[DFT (r2SCAN)] PtCaGeSi (Cmcm, no. 63): bulk modulus K = 96 GPa